DFT results

pyrochlore lutetium titanate (Fd-3m, no. 227) (under uniaxial strain of +1% in the [001] direction, other dimensions fixed) was studied in LDA, where its computed min. direct gap equals 2.503 eV. W2CrSe4Te2 (P3m1, no. 156) was studied in PBEsol+DMFT (remark: not the ground state), where its maximum dynamically screened moment of a d shell in the paramagnetic state equals 0.207 μB and its maximum instantaneous local moment of a d shell equals 2.125 μB.